First-principles data

CCCHCHCHCC* dissociation into CHCHCC* and CHCC* on Mo(110) / harmonic transition-state theory on RPBE//rev-vdW-DF2 / log₁₀ of the forward rate constant kf (s⁻¹) at 200 °C 1.0 / log₁₀ of the forward rate constant kf (s⁻¹) at 300 °C 3.1 / log₁₀ of the forward rate constant kf (s⁻¹) at 400 °C 4.6 / lg(k_rev/s⁻¹) at 300 °C, site-normalised, unit coverages 1.3
amorphous In-Zn oxide (In:Zn = 1:1), Zn atom (bonded to 4 O; 2.59 Å from the defect) at interstitial H (charge -1; as H on metal; nearest metals In at 1.8 Å, Zn at 2.3 Å, Zn at 2.6 Å, Zn at 2.7 Å and In at 3.2 Å) / LAK on r2SCAN geometries (remark: such values missed their lab check; a learned potential made the glass; usually not the lowest form at this charge) / C_Q (e²qQ/h) of ⁶⁷Zn -20.5 MHz
silicon-I, Zr interstitial (Zr_i), charge +2, spin 1, about C3v symmetry, nucleus: Zr with 10 Si at 2.52 to 2.85 Å, part of the defect and with the most spin / r2SCAN on HSE06 geometries / net unpaired spin inside the atomic Voronoi polyhedron 0.616 electrons
bare Co(0001), reaction SiMe3(NMe2) → C5H14NSi* + H* (by C-H scission; SiMe3(NMe2) = (dimethylamino)trimethylsilane), 0.84 nm² cell / r2SCAN+rVV10 (remark: not checked against measurements) / adsorbed-product state energy with respect to the isolated reactants (with annealing of the surface) -1.29 eV
rutile TiO2 with 2 Al for Ti and 2 Sb for Ti in 8 formula units, lowest arrangement found, stress-free, space group Cmmm, the ideal rutile cell's axes a ≤ b / PBEsol on r2SCAN+rVV10 geometries (remark: not checked against measurements) / avg. Sb Born effective charge (BEC, aa component) 6.03 e / mean Born charge of antimony in the b direction 6.03 e / average Born effective charge of Sb along the c axis 4.93 e / avg. O Born effective charge (BEC, aa component) -2.40 e / mean Born charge of oxygen in the b direction -2.40 e / average Born effective charge of O along the c axis -2.89 e
Zn4Pd4La3 (#71), r2SCAN-relaxed structure, a < b < c / r2SCAN meta-GGA / a-axis ρ₀λ figure of merit in the constant-mean-free-path approximation 12.9 ×10⁻¹⁶ Ω m² / product of bulk resistivity and electron mean free path for current along b, with constant mean free path 19.0 ×10⁻¹⁶ Ω m² / ρ₀λ product along c (constant mean free path approximation) 25.6 ×10⁻¹⁶ Ω m² / ρ×λ figure of merit (constant mean free path, from the isotropic average of the conductivity tensor) 17.7 ×10⁻¹⁶ Ω m²
gas-phase dissociative electron attachment e⁻ + RhMeCl2 → RhMeCl + Cl⁻ / CCSD(T)//ωB97X-D3(BJ) (remark: not checked against measurements; a ground state's spin is unsure) / minimum energy thermochemically required for the reaction at 0 K -0.50 eV
adsorption layer of CH3 on the (021) facet of TiSi2 (C49 phase, silicon termination, cell edges a < c < b), cell cross-section 1.36 nm^2 / rev-vdW-DF2 (remark: not checked against measurements; the surface itself rearranges; at best metastable in rev-vdW-DF2; may be far too high, as forms that rebuild the surface were set aside) / average E_ads at 9.6 adsorbates/nm², negative for exothermic adsorption -2.17 eV / average E_ads at 11.1 adsorbates/nm², negative for exothermic adsorption -1.97 eV / average E_ads at 11.8 adsorbates/nm², negative for exothermic adsorption -1.75 eV